Computed values

* Zr2Co12P7 [P-6], Sc-for-Zr substitution (ScZr) (18-fold site), 1/4 substitution: DFT-HSE06 (remark: doubtful: it includes the strain energy of another functional's geometry) substitution energy E_sub 0.20 eV